Computed values

MgCdO2 (space group R3m); TASK; conduction-band effective mass: 0.32 m₀
W2Mo2SeS7 (space group P1, triclinic); HLE17 (remark: doubtful); conduction-band effective mass: 0.74 m₀